Compound; Symmetry; Case; Method; Remark; Result
(110)-oriented NiCdIn4 surface; I4/mcm; -; RPBE; on the second side of (110), next to Ni; "RPBE activation energy for H2 dissociation from the gas phase 0.47 eV; DFT-RPBE transition state energy for dissociative chemisorption of H2 0.47 eV; RPBE dissociative adsorption energy of H2 (adjacent fragments) 0.29 eV"
(001)-oriented Mn7InN2 surface; P4/mmm; -; RPBE; on the Mn2N side of (001), next to Mn; "RPBE activation energy for H2 dissociation from the gas phase 0.54 eV; DFT-RPBE transition state energy for dissociative chemisorption of H2 0.54 eV; RPBE dissociative adsorption energy of H2 (adjacent fragments) -0.13 eV"
(001)-oriented U2NiC3 surface; Pnma; -; RPBE; on (001), nearest to U; "RPBE activation energy for H2 dissociation from the gas phase 0.01 eV; DFT-RPBE transition state energy for dissociative chemisorption of H2 0.01 eV"
(110)-oriented La3GaO6 surface; Cmc2_1; -; RPBE; on (110), next to La and O; "RPBE activation energy for H2 dissociation from the gas phase 0.50 eV; DFT-RPBE transition state energy for dissociative chemisorption of H2 0.50 eV; RPBE dissociative adsorption energy of H2 (adjacent fragments) 0.12 eV"
(110)-oriented SrCd surface; Pm-3m; -; RPBE; on (110), next to Sr; "RPBE activation energy for H2 dissociation from the gas phase 0.405 eV; DFT-RPBE transition state energy for dissociative chemisorption of H2 0.41 eV"
(10-14)-oriented Y2PS surface; R-3m; -; RPBE; on (10−14), next to Y; "RPBE activation energy for H2 dissociation from the gas phase 1.612 eV; DFT-RPBE transition state energy for dissociative chemisorption of H2 1.61 eV; RPBE dissociative adsorption energy of H2 (adjacent fragments) 1.17 eV"
(001)-oriented ordered Sr0.5Ca0.5Sn surface; Pmma; -; RPBE; on the Sr side of (001), next to Sn and Sr; "RPBE activation energy for H2 dissociation from the gas phase 0.82 eV; DFT-RPBE transition state energy for dissociative chemisorption of H2 0.82 eV; RPBE dissociative adsorption energy of H2 (adjacent fragments) 0.34 eV"
(0001)-oriented ZrAl8C7 surface; R-3m; -; RPBE; on the second side of (0001), next to Al and C; "RPBE activation energy for H2 dissociation from the gas phase 0.972 eV; DFT-RPBE transition state energy for dissociative chemisorption of H2 0.97 eV; RPBE dissociative adsorption energy of H2 (adjacent fragments) 0.48 eV"
Sr5YO6; C2/m; (131) surface; RPBE; on (131), next to O and Sr; "RPBE activation energy for H2 dissociation from the gas phase 0.603 eV; DFT-RPBE transition state energy for dissociative chemisorption of H2 0.60 eV; RPBE dissociative adsorption energy of H2 (adjacent fragments) 0.52 eV"
(010)-oriented Ti2ZnN surface; Cmcm; -; RPBE; on (010), nearest to Ti and Zn; "RPBE activation energy for H2 dissociation from the gas phase 0.40 eV; DFT-RPBE transition state energy for dissociative chemisorption of H2 0.40 eV"
(001)-oriented Hf3Te2 surface; I4/mmm; -; RPBE; on (001), next to Hf and Te; "RPBE activation energy for H2 dissociation from the gas phase 2.67 eV; DFT-RPBE transition state energy for dissociative chemisorption of H2 2.67 eV; RPBE dissociative adsorption energy of H2 (adjacent fragments) 2.42 eV"
(151)-oriented CaGd2Ni2Sn7 surface; Cmmm; -; RPBE; on (151), next to Ni; "RPBE activation energy for H2 dissociation from the gas phase 0.364 eV; DFT-RPBE transition state energy for dissociative chemisorption of H2 0.36 eV"